Q: What does RPBE + Boltzmann transport give for Al3 Ni1 (No. 62) (remark: the same calculation in r2SCAN missed its lab check)?
A: The a-axis electron mean free path at 295 K, ρλ/ρ_ph is 12.2 nm, the b-axis electron mean free path at 295 K, ρλ/ρ_ph is 10.4 nm, the electron mean free path in the c direction at 295 K, as the ρλ product over the electron-phonon resistivity is 10.6 nm, the current-weighted electron MFP along a at 295 K is 14.2 nm, the current-weighted electron MFP along b at 295 K is 11.8 nm and the current-weighted electron mean free path along the c axis at 295 K is 11.9 nm.

Q: What does PBEsol ΔSCF on r2SCAN+rVV10 geometries give for a C atom (in C2H6Al; bonded to 3 H and Al; one of 2 alike) of reacted AlMe3 (split into C2H6Al (on F) and CH3 (on Al)) on amorphous Al₂O₃ with 7.2 F atoms/nm² (coverage 0.90 per nm²) (remark: not checked against measurements; one small patch, and a learned potential made the glass; the surface is metastable, as it has a lower form; other products may be lower)?
A: The shift in C 1s binding energy from that of C bonded to 3 H and Al in gaseous trimethylaluminum (TMA) is 0.23 eV.

Q: What does HSE06 on r2SCAN geometries give for the I3 (T2) stacking fault on (0001) in InP (P63mc)?
A: The electron potential-energy step across the fault, towards the cation face is -0.038 eV.

Task: estimate the r2SCAN+rVV10 result for Mn at the Cu(111)/bilayer graphene coincidence interface (one solute atom per 0.66 nm², matched at 12:13 surface cells, rotated by 16.1°, graphene strained by -1.5% and -1.5%) (remark: not checked against measurements; an idealized interface, with no sites tried inside the graphene).
Answer: segregation energy at the most stable site, relative to a substitutional site in bulk Cu (negative = favorable segregation) -0.08 eV

Q: What does HSE06 (relaxed in HSE06) + transition-state theory with r2SCAN prefactors give for hydrogen interstitial (H_i) in a-In-Ga-Zn-O with In:Ga:Zn = 1:3:2 (168-atom sample no. 1) (remark: a learned potential made the glass; the activation energy is too high, to judge by measurements)?
A: The trap-limited defect diffusivity at 100 °C as log10(D in cm²/s), E_F at the CBM, trapping in charge state -1 is -19.8, the trap-limited defect diffusivity at 200 °C as log10(D in cm²/s), E_F at the CBM, trapping in charge state -1 is -15.8, the trap-limited defect diffusivity at 300 °C as log10(D in cm²/s), E_F at the CBM, trapping in charge state -1 is -13.2 and the trap-limited defect diffusivity at 400 °C as log10(D in cm²/s), E_F at the CBM, trapping in charge state -1 is -11.4.

Q: What does a collision-limit estimate on r2SCAN-D4//PBE0-D3(BJ) give for the gas-phase reaction [GaPh3]2 → 2 GaPh3 (remark: not checked against measurements; the dimer is a loose pair; at the collision or kT/h limit)?
A: The maximum possible log10 k∞ at 200 °C, k∞ in s⁻¹ is 13.0.

Task: estimate the r2SCAN+rVV10 result for the reaction GeH4(g) → GeH3* + H* (dissociative adsorption) at two bonded surface atoms (bare Si and bare Si) on otherwise H-covered Si(110) (1.25 nm² cell).
Answer: ZPE(TS) − ZPE(adsorbed state) -0.02 eV, difference in zero-point energy between the transition state and the separated reactants 0.01 eV, zero-point correction to E_ads before reaction 0.03 eV and ZPE(product) − ZPE(separated reactants) 0.07 eV

Q: What does RPBE-D3//r2SCAN+rVV10 give for dried amorphous SiO₂ with strained, exposed Si sites, 1.4 free OH/nm² and adsorbed BF₃ (coverage 0.69 per nm², intact) (remark: the same calculation in r2SCAN+rVV10 missed its lab check; one small patch, and a learned potential made the glass; the surface is metastable, as it has a lower form; at best metastable, as a reacted form is lower in r2SCAN+rVV10)?
A: The adsorption energy, negative when adsorption is favourable is -0.34 eV.

Task: estimate the transition-state theory on ωB97M-V//r2SCAN+rVV10 result for the reaction [C5H7O2]* + Ru(tmm)(CO)3 → [C5H7O2]Ru(tmm)(CO)2* + CO (Ru(tmm)(CO)3 = tricarbonyl(trimethylenemethane)ruthenium) at a full inhibitor layer of acetylacetone (enol) (bound by Hacac + OH* → C5H7O2* + H2O; 3.3 per nm²), less one molecule per cell, on amorphous HfO2 with 6.7 OH per nm² (1.19 nm² cell, gas at 10 Pa) (remark: not checked against measurements; an unconfirmed saddle; one patch of a glass that a learned potential made; with estimated vibrations).
Answer: Arrhenius E_a of the reaction from the adsorbed state at 250 °C 2.04 eV, log10 of the forward rate constant from the adsorbed state (s⁻¹) at 250 °C -6.4, base-10 logarithm of the reverse rate coefficient in s⁻¹ at 250 °C 4.4 and log10 of the probability of reaction per gas-surface collision at 250 °C -19.5

Task: estimate the RPA+rSE@PBEsol//r2SCAN+rVV10 result for amorphous Si₃N₄ with 4.3 F and 4.3 NH per nm², with adsorbed NH₃ (coverage 0.86 per nm², intact) (remark: not checked against measurements; one small patch, and a learned potential made the glass; the surface is metastable, as it has a lower form).
Answer: adsorption energy, negative when adsorption is favourable -0.79 eV

Q: What does r2SCAN+rVV10 with PBEsol's Born charges and ε∞ give for a rutile-based superlattice of TiO₂ and SiO₂ layered parallel to the (100) plane (3 and 3 cation planes in turn, stress-free, space group P2/m, the ideal rutile cell's axes, single domain at 0 K and fixed strain) (remark: this method missed its lab check; undoped rutile TiO2 comes out much too soft)?
A: The average static dielectric constant is 42.9, the static dielectric constant perpendicular to the layers is 22.9, the ε_a(0) is 22.9, the b-axis static k value is 30.3 and the zero-frequency relative permittivity for E ∥ c is 75.5.

Task: estimate the DFT-LDA result for magnesium- and hafnium-codoped wurtzite GaN, with 25% and 25% of cation sites occupied, respectively (stress-free, one quasi-random Ga24Mg12Hf12N48 cell, single domain) (remark: not checked against measurements).
Answer: e33 2.68 C/m2, e31 -0.53 C/m2, e15 -0.28 C/m2 and e31,f -2.43 C/m2

Task: estimate the r2SCAN molecular dynamics result for a recoiling S atom in WS2 (2H polytype, bonded to 3 W, 150-atom cell at 0 K, at r2SCAN+rVV10's lattice, kicked about 3° off the line of one of its bonds, towards that neighbour, 3° from pointing at a bonded neighbour, 47° from the c axis, on a line that passes 0.1 Å from the W atom 2.4 Å ahead, one trajectory after a recoil of 17.2 eV).
Answer: instantaneous KE of the primary recoil (t = 445.18 fs) 0.16 eV, instantaneous KE of the primary recoil (t = 662.82 fs) 0.09 eV and instantaneous KE of the primary recoil (t = 991.93 fs) 0.01 eV

Q: What does PBE0-D3(BJ) give for the gas-phase reaction Ti(NiPr2)4 → TiH(NiPr2)3 + iPrN=CMe2 (remark: not checked against measurements)?
A: The molar enthalpy of reaction, Δ_rH_m, at 298 K is 114.2 kJ/mol and the ΔrS(298 K, 1 bar) is 258 J/(mol K).

Q: What does rev-vdW-DF2//r2SCAN+rVV10 give for the reaction O-H* + HfI4 → O-HfI3* + HI on a-TiO₂ (4.1 OH/nm²) (1.46 nm² cell) (remark: r2SCAN+rVV10 missed its lab check on barriers; one patch of a glass that a learned potential made)?
A: The energy barrier with respect to the adsorbed state is 0.55 eV and the ΔE_TS (vs. separated reactants) is -1.29 eV.

Q: What does optB88-vdW//rev-vdW-DF2 give for Ta(CH₃)Cl₂(ads) → TaCl₂(ads) + CH₃(ads) on Al₃Ta(110) with Al termination (remark: this method puts whole depositions too far uphill)?
A: The surface reaction energy ΔE, each adsorbate in its own cell is 0.12 eV.

Task: estimate the ωB97X-D3(BJ) result for gaseous La(vinyl)Cl2⁻ (doublet, anion of: dichloro(vinyl)lanthanum).
Answer: zero-point energy 1.129 eV, minimum harmonic frequency ω_min 32 cm-1 and highest harmonic frequency ω_max 3120 cm-1

Q: What does r2SCAN+rVV10 on rescaled PBEsol geometries give for the (223) surface of TiN (Fm-3m) (unreconstructed, vicinal to N-ended (111), second lowest-energy edge termination in PBEsol at midway chemical potentials, whose least coordinated atom is Ti with 3 neighbours, with 1.3 fewer N atoms per period than the crystal and its terraces would have) (remark: not checked against measurements; run without spin, though a magnetic state lies lower)?
A: The E_vac − E_F is 4.97 eV.
Experimentally, TiN (Fm-3m) has a work function of 3.75 eV.

Q: What does HSE06 ΔSCF on r2SCAN+rVV10 geometries give for an O atom (in OH; bonded to H, and to Si of the surface; donating an H bond to O) of reacted O2 (split into 2 × OH (with H from the slab, on Si)) on 4H-SiC(0001) slab with one H atom bonded to each top-layer Si atom (coverage 1.02 per nm²) (remark: other products may be lower)?
A: The E_B(O 1s) (adsorbate-free surface E_vac = 0, calibrated to one experimental line) is 536.91 eV.

Task: estimate the ωB97X-D3(BJ) result for gaseous InHF2 (name: difluorohydridoindium).
Answer: vibrational wavenumber in the harmonic approximation (mode 1 out of 6, lowest first) 156 cm-1, vibrational wavenumber in the harmonic approximation (mode 2 out of 6, lowest first) 410 cm-1, vibrational wavenumber in the harmonic approximation (mode 3 out of 6, lowest first) 412 cm-1, vibrational wavenumber in the harmonic approximation (mode 4 out of 6, lowest first) 614 cm-1, vibrational wavenumber in the harmonic approximation (mode 5 out of 6, lowest first) 614 cm-1 and vibrational wavenumber in the harmonic approximation (mode 6 out of 6, lowest first) 1981 cm-1

Task: estimate the r²SCAN result for vacancy-mediated Mn diffusion in C1 Ti1 (No. 225) (on C's site, paired with a vacancy of C) (remark: this method missed its lab check; a lower path may be missing).
Answer: activation energy of diffusion at a fixed vacancy concentration 1.78 eV

Task: estimate the ωB97M-V//ωB97X-D3(BJ) result for the CO⁺ + Cu(CO)₂ + 2e⁻ fragmentation channel of gas-phase Cu(CO)₃ under electron impact (remark: not checked against measurements).
Answer: thermochemical onset at 0 K 15.04 eV

Task: estimate the HSE06 ΔSCF on r2SCAN geometries result for the nearest metal to an H on metal at an O vacancy holding one H (charge +1) in In-Ga-Zn oxide (amorphous, 5:1:3 metal atomic ratio) (remark: not checked against measurements; a learned potential made the glass; without the cell's charged background, about 0.2 eV higher per unit of positive charge; some sites aren't minima in HSE06; some sites include a lasting rearrangement of the glass).
Answer: average In 3d binding energy shift for 6 sites occupied by In, with respect to the In average in the defect-free film 0.26 eV, minimum In 3d core-level binding-energy shift over 6 In sites (relative to the In mean in the defect-free film) -0.08 eV, maximum ΔE_B(In 3d) over 6 In-occupied sites, referenced to the mean for In in the defect-free film 0.86 eV, relative In 3d binding energy (In mean in the defect-free film set to zero), mean across the 3 sites with 4 O + 1 H coordination 0.38 eV and relative In 3d binding energy (In mean in the defect-free film set to zero), mean across the 3 sites with 5 O + 1 H coordination 0.13 eV

Q: What does r2SCAN-D4//ωB97X-D3(BJ) give for the gas-phase dissociative electron attachment e⁻ + ZnMe(NHtBu) → Zn(NHtBu)⁻ + CH3 (remark: not checked against measurements)?
A: The thermochemical onset at 0 K is 1.81 eV.